Simulation summary

crystal, system, method, remark, "shift of the mean binding-energy separation EB(O 1s) − EB(Ga 2p) from its crystalline β-Ga₂O₃ value, mean of 7 quenched samples [eV]", "change in the average O 1s minus Ga 2p core-level binding-energy separation with respect to crystalline β-Ga₂O₃, lowest value among 7 quenched samples [eV]", "Δ⟨BE(O 1s) − BE(Ga 2p)⟩ vs crystalline β-Ga₂O₃, max over 7 quenched samples [eV]", sample-to-sample variation (1σ) of the shift in the average O 1s minus Ga 2p binding-energy separation for 7 quenched samples [eV], "shift of the mean BE(O 1s) − BE(In 3d) versus crystalline In₂O₃, averaged over 7 quenched samples [eV]", "change in the mean O 1s − In 3d binding-energy difference relative to crystalline In₂O₃, lowest of 7 quenched samples [eV]"
amorphous 10:1:1 indium-gallium-zinc oxide, in the absence of defects, HSE06 ΔSCF on r²SCAN geometries, such values missed their lab check; a learned potential made the glass, -0.45, -0.54, -0.32, 0.09, -0.10, -0.18